First-principles data

GGA-PBEsol run on rhodium (Rh) [Fm-3m, #225], substitutional Al on the Rh site at the 1/2⟨110⟩ 60° dislocation, Burgers vector 1/2⟨110⟩, line along ⟨110⟩, glide plane (111), one defect per 8.0 Å of line finished: nearest-neighbor distance of Al at the dislocation core = 2.56 angstrom, Löwdin charge on Al at the dislocation core = -0.44 e, distance of the lowest-energy site from the dislocation core centre = 3.0 angstrom, excess Voronoi volume of its most stable site in the clean dislocation core = 7.3 %